{"formula": "V8GaC4", "sg": "C2/m, No. 12", "xc": "r2SCAN", "net moment [μB/atom]": 0.00}